Simulation summary

low-k organosilicate glass (SiCOH) with a 1:3 CH3:Si ratio (Si30C10O55H30 supercell), reaction Si-CH3 + CH3OH → Si-OCH3 + CH4 of one molecule with one Si-CH3 bond, one 1.83 Å bond taken as representative, with the attacked Si bonded to O at 1.61, 1.62, 1.64 Å and C at 1.83 Å and the leaving C bonded to 3 H and 1 Si at 110°, 111° and 112° to the bond | transition-state theory on r2SCAN+rVV10 (remark: not checked against measurements; the glass is a bond-switching model; no tunnelling or back reaction) | log10 of the pre-exponential factor in s⁻¹ at 900 °C, including the zero-point contribution: 13.3
bare Ru(0001), band of the twist of NH2 bonded to two Ru (one mode per cell) at the reacting site before the step NH2* → NH* + H* (earlier: NH2 is adsorbed alone), 1.0 nm² cell | DFT-PBEsol (remark: not checked against measurements) | infrared intensity per cell for polarization perpendicular to the surface: 0.0 km/mol
initially bare Au(100), after adsorbing 3.0 F per nm², reaction 1/2 F2(g) → F(surface), 1.34 nm² cell | rev-vdW-DF2//r2SCAN+rVV10 (remark: r2SCAN+rVV10 missed its lab check) | cumulative average reaction energy up to this coverage, starting from zero: -2.00 eV | mean energy change of the reaction on going from 0.7 nm⁻² to this coverage: -2.00 eV
amorphous In-Ga mixed oxide with a molar In-to-Ga ratio of 1:2, O atom (bonded to 1 In and 2 Ga; 3.22 Å from the defect) at interstitial H (charge -1; as a hydroxyl; nearest metals Ga at 2.5 Å, Ga at 2.6 Å, In at 2.7 Å, In at 3.2 Å and Ga at 3.2 Å) | DFT-r2SCAN (remark: such values missed their lab check; a learned potential made the glass; metals trap two of the electrons, and in HSE06 such forms are almost never as stable as charge +1) | ¹⁷O quadrupole coupling C_Q (eQV_zz/h): 4.87 MHz | asymmetry parameter of the nuclear quadrupole interaction: 0.89
layered hexagonal AlN co-doped with 8.33 cat% B and 8.33 cat% Gd, held flat, cell and ions relaxed to zero stress, single Al40B4Gd4N48 SQS cell | r2SCAN+rVV10 (remark: not checked against measurements) | unit-cell edge length a: 3.312 Å | c-axis length: 4.317 Å
clean W(110), ordered monolayer of the thiol C11H25NS (R-SH → RS* + ½ H2, R = 11-aminoundecyl), 4.04 molecules/nm², 2 per cell | r2SCAN+rVV10 on rev-vdW-DF2 geometries (remark: not checked against measurements) | reaction energy per molecule relative to the uncoated surface and gas-phase molecules (negative = favorable): -3.57 eV | work function of the bare surface: 5.02 eV
SiF3I adsorbed on Si-terminated HfSi(210) (axes b < c < a) | detailed balance with unit sticking on r2SCAN+rVV10//rev-vdW-DF2 (remark: the same calculation in rev-vdW-DF2 missed its lab check on binding energies) | desorption rate constant at 200 °C, log10(k/s⁻¹): 8.8 | desorption rate constant at 300 °C, log10(k/s⁻¹): 10.0 | desorption rate constant at 400 °C, log10(k/s⁻¹): 10.8
cadmium-doped wurtzite ZnS (4.17% of cation sites), cell and ions relaxed to zero stress, single Zn46Cd2S48 SQS cell | DFT (LDA) (remark: not checked against measurements) | piezoelectrically stiffened longitudinal sound velocity along the c axis: 6.06 km s⁻¹
Cd [P63/mmc], cleavage on the (10-10) plane, cut between atomic planes 1.71 Å apart, reconstructed in a cell of 2.96 × 11.61 Å | r2SCAN+rVV10 on r2SCAN geometries (remark: not checked against measurements; may depend on the slab's thickness) | relaxed W_sep (two-surface total, lowest-energy r2SCAN geometry found): 1.55 J/m2
alpha-Al2O3, W substitutional on Al, total spin moment of 2 μB in the +1 charge state and 3 μB in the 0 charge state | DD-r2SCAN (remark: a lower state was found; such values missed their lab check) | relaxation energy in charge state +1, from the equilibrium geometry of charge state 0: 1.15 eV | Huang–Rhys factor in charge state +1, starting from the geometry of charge state 0: 12 | ħΩ (charge +1, +1/0 configuration coordinate): 86 meV | relaxation energy in charge state 0, from the equilibrium geometry of charge state +1: 1.17 eV | Huang–Rhys factor in charge state 0, starting from the geometry of charge state +1: 13 | ħΩ (charge 0, +1/0 configuration coordinate): 86 meV
Cl loss from Al(CH3)2Cl* to give Al(CH3)2* and Cl* on the Al-terminated (110) facet of Al3Ta already carrying 5.7 I adatoms per nm², A = 1.4 nm² | harmonic transition-state theory on optB88-vdW//rev-vdW-DF2 (remark: the same calculation in rev-vdW-DF2 missed its lab check on clean surfaces' barriers; the layer rearranges into a higher form than its reference, and a lower one may exist; may be too fast, as any rise to the separated fragments isn't counted) | log10(kf/s⁻¹) at 200 °C: 5.3 | log10(kf/s⁻¹) at 300 °C: 6.5 | log10(kf/s⁻¹) at 400 °C: 7.3
a free-standing (101) film of 8 cation layers cut from polar orthorhombic (Pca21) HfO2, polar axis c, with 2 × (F⁻ added on the positive face and O replaced by F on the negative face) per 36 Å² cell | HSE06 on r2SCAN+rVV10 geometries (remark: not checked against measurements; it may have no barrier to the lower form; only metastable; the k-mesh can miss a band edge) | electron affinity of the P+ face measured from the bulk EC: 2.59 eV | bulk-based EA of the negatively polarized surface: 2.04 eV